Computed values

compound & space group & system & functional & remark & result \\
\hline
Rh₄MnHf₅ & P4/mmm & - & r2SCAN & doubtful & density of states within about 0.2 eV of the Fermi level 0.727 states/eV per atom \\
NaCl-type thorium nitride (001) surface & - & thickness t = 15.4 Å & r2SCAN+SOC & - & density of states within about 0.2 eV of the Fermi level 0.440 states/eV per atom \\
Co₄VTi₃ (110) surface & P4/mmm & thickness t = 10.4 Å & PBEsol & - & density of states within about 0.2 eV of the Fermi level 1.032 states/eV per atom; spin polarisation near the Fermi level 27.10 %; largest spin moment on one atom 1.013 μB \\
AlV₄C₂P (112̄0) surface & P6̄m2 & thickness t = 7.4 Å & LDA & - & density of states within about 0.2 eV of the Fermi level 0.860 states/eV per atom \\
Hf3ZrC4 & P4/mmm & (110) surface, 9.2 Å film & HSE06 & - & density of states within about 0.2 eV of the Fermi level 0.099 states/eV per atom \\
Pt₅W (101̄0) surface & R32 & thickness t = 4.2 Å & PBEsol & - & density of states within about 0.2 eV of the Fermi level 0.871 states/eV per atom \\
RhLaMgSi₂ (100) surface & I4̄m2 & thickness t = 6.2 Å & PBEsol & - & density of states within about 0.2 eV of the Fermi level 0.661 states/eV per atom \\
SnHf₄C₂Se & P6̄m2 & - & optPBE-vdW & - & density of states within about 0.2 eV of the Fermi level 0.322 states/eV per atom \\